Computed values

## rhombohedral LiNbO3 [#161], -1.6% uniaxial strain along [0001]
HSE06@PBE results
computed bandgap: 5.47 eV
observed: unstrained LiNbO3 (R3c): optical gap = 3.7 eV (single crystal)